Simulation summary

compound & space group & case & method & remark & result \\
\hline
bare β-Si3N4(0001) & - & F atom (bonded to Si of the surface; one of 2 alike) of reacted F2 (split into 2 × F (on Si)), coverage 0.67 per nm² & HSE06 ΔSCF on r2SCAN+rVV10 geometries & its lab check passed, but had no case like this; the surface is metastable, as it has a lower form; other products may be lower & BE(F 1s) relative to E_vac of the surface prior to adsorption (single-line experimental calibration) 691.25 eV \\
crystalline CrF₃ & R-3c & etch reaction CrF3(s) + 3 CH4(g) → Cr(CH3)3(g) + 3 HF(g) & ωB97M-V//r2SCAN+rVV10 & only r2SCAN+rVV10 has a lab check's verdict & energy change of the overall reaction per etched atom 8.68 eV \\
rock salt magnesium oxide & - & fluorine at the oxygen position paired with scandium at the magnesium position, charge +1, spin 1/2, about C2v symmetry, nucleus: O with 6 Mg at 2.09 to 2.10 Å, 4.7 Å from the atom with the most spin, mean of 2 alike & DD-PBE0 on HSE06 geometries & - & Fermi contact hyperfine coupling a_iso of ¹⁷O -1.09 MHz; anisotropic part b of the ¹⁷O hyperfine interaction (A∥ = a_iso + 2b) -0.19 MHz; ¹⁷O quadrupolar coupling constant CQ 0.17 MHz; Voronoi atomic spin population ρ 0.001 electrons \\
2H-aluminum nitride & - & hafnium at the aluminum position paired with hafnium at the aluminum position, charge -1, spin 1/2, about Cs symmetry & HSE06 & - & spin population summed over all Al atoms 0.23 electrons; spin population summed over all Hf atoms 0.50 electrons; spin population summed over all N atoms 0.27 electrons \\
hydroxyl-terminated α-Al₂O₃(0001) (15.3 μ-OH/nm²) & - & band of the O-H stretch of weakly hydrogen-bonded OH bonded to two Al (the lower in wavenumber of 2 such; one mode per cell) at the reacting site after the step O-SiMe3* + Al2Me6 → O-Al2Me5* + SiMe4 (earlier: SiMe3(NMe2) binds at O-H and loses NMe2 as HNMe2), 1.4 nm² cell & r2SCAN+rVV10 & such values missed their lab check in r2SCAN+rVV10; the product may have lower forms & ω_harm 3786 cm⁻¹; harmonic frequency of the deuterated isotopologue (D replacing H) 2757 cm⁻¹ \\
gaseous MnCl(CO) & - & name: carbonylchloromanganese & binary-encounter-Bethe (BEB) theory on G0W0 levels//ωB97X-D3(BJ) & not checked against measurements & maximum of the total ionization cross section σ_ion(E) for electron collisions 10.3 Å²; electron energy at the ionization cross section maximum 84 eV \\
polar Pca2_1 HfO₂(001) slab between the Ti faces of two TiN(111) electrodes shorted together & - & 8 cation planes thick, rock-salt TiN strained to fit the film, abrupt single-domain model, polarization counted from cubic fluorite, with 1/2 O removed and 1/2 F added for each outermost cation at its top interface & LDA on r2SCAN+rVV10 geometries & not checked against measurements & difference in average electron barrier height of the two interfaces (polarization up minus down) -0.24 eV; energy difference between the two polarisation directions (upward minus downward) -0.23 J/m^2 \\
amorphous Ga-Zn-O with Ga:Zn = 1:2 & - & Zn atom (bonded to 3 O and 1 H; to 4 O without the defect; 1.89 Å from the defect) at an O vacancy holding one H (charge -1; as H on metal; the missing O was bonded to 2 Ga and 1 Zn; nearest metals Zn at 1.8 Å, Ga at 1.9 Å, Ga at 2.1 Å, Zn at 2.7 Å and Ga at 3.4 Å) & HSE06 on r2SCAN geometries & such values missed their lab check; a learned potential made the glass; metals trap two of the electrons, and in HSE06 such forms are almost never as stable as charge +1 & C_Q (e²qQ/h) of ⁶⁷Zn 39.7 MHz \\
amorphous Ga-Zn-O with Ga:Zn = 2:1 & - & O atom (bonded to 2 Ga and 1 Zn; 3.85 Å from the defect) at an O vacancy (charge +2; the missing O was bonded to 2 Ga and 1 Zn; nearest metals Zn at 2.6 Å, Zn at 3.0 Å, Ga at 3.1 Å, Ga at 3.2 Å and Ga at 3.6 Å) & HSE06 on r2SCAN geometries & such values missed their lab check; a learned potential made the glass & nuclear quadrupole coupling constant C_Q of ¹⁷O 5.72 MHz \\
O vacancy near the amorphous ZrO₂/amorphous SiO₂ interface & - & 0.3 Å into the amorphous ZrO2 from interface 1 & HISS & one site in one model; shallow levels aren't counted; a lower structure may be missing & thermodynamically stable charge state with EF at the valence band maximum of amorphous ZrO₂ 2 e; thermodynamically stable charge state for EF at the a-ZrO₂ CBM 0.00 e \\
near-interfacial H_i defect in the a-SiO₂/single-layer MoS₂ heterostructure & - & 0.4 Å into the monolayer MoS2 from interface 2, bonded to 1 O at charge +1, bonded to 1 S at charge -1 & HISS & one site in one model; a metastable level in HSE06; the same calculation in HSE06 missed its lab check & Et − EV (+1/0, ML MoS₂) 2.07 eV; Et − EV (0/-1, ML MoS₂) 2.00 eV \\
1T-hafnium disulfide & - & copper at the hafnium position & r2SCAN+rVV10 with HSE06 band edges & a lower state may be missing; this method missed its lab check on levels & zero-phonon line for hole capture in charge state -2 0.96 eV; Franck-Condon shift dFC for capture of a hole by a center of charge -2 0.54 eV; mean phonon energy ħω for hole capture at q = -2 19 meV; Huang–Rhys factor (lower bound) for hole capture in the -2 charge state 28.7; classical barrier ΔEb for non-radiative hole capture in the -2 charge state 0.08 eV; emission linewidth at room temperature for hole capture by the -2 charge state 0.40 eV \\
HfN (hafnium nitride) & Fm3̄m, #225 & potassium diffusion via vacancies, on Hf's site, paired with a vacancy of Hf & optB86b-vdW on r2SCAN geometries & the same calculation in r2SCAN missed its lab check & Ea for diffusion at constant cv 4.44 eV \\
beta-silicon carbide & - & vanadium at the silicon position, 3C polytype, charge 0, spin 1/2, about D2d symmetry, nucleus: V with 4 C at 1.96 Å, part of the defect and with the most spin & r2SCAN on HSE06 geometries & transition-metal guests' couplings missed their lab check; the orbital term is left out, and may be large & A_iso(⁵¹V) -13.1 MHz; vanadium-51 axial hyperfine parameter b (with A∥ = a + 2b) -81.8 MHz \\
amorphous In-Ga-Zn oxide (In:Ga:Zn = 3:2:1) & - & O atom (bonded to 3 In and 1 Ga; 2.96 Å from the defect) at an O vacancy holding two H (charge +2; as one H on metal and a hydroxyl; the missing O was bonded to 3 In and 1 Ga; nearest metals In at 2.1 Å, In at 2.2 Å, Ga at 2.4 Å, In at 2.4 Å and Ga at 3.7 Å) & LAK on r2SCAN geometries & such values missed their lab check; a learned potential made the glass & nuclear quadrupole coupling constant C_Q of ¹⁷O -1.21 MHz \\
a free-standing (110) film of 4 cation layers cut from rutile (P42/mnm) GeO2 & - & 2×1 cell, with 2 HCl taken up on each face per 36 Å² cell & r2SCAN on r2SCAN+rVV10 geometries & not checked against measurements & surface energy per unit area (mean of both faces, relative to the crystal and free HCl at 0 K) 0.14 J/m^2; total energy referenced to the bulk P42/mnm rutile phase and isolated HCl molecules (T = 0 K) 37.6 meV per cation; ΔE_ads per HCl vs. the bare slab (exothermic if negative) -1.143 eV \\